Computed values

compound  symmetry  functional  remark  enthalpy of mixing ΔH_mix from the I-4 end members Cd₂SnSe₄ and Cd₂SnS₄ [meV/atom]
SnCd₂SeS₃  P1, no. 1  LDA  doubtful: it includes the strain energy of another functional's geometry  0.843